Crystal & Space group & System & Theory & Remark & Work function φ [eV] \\
\hline
Al2AsSb & R3m & (11-20) surface, 6.3 Å film & DFT (PBEsol) & doubtful & 5.08 \\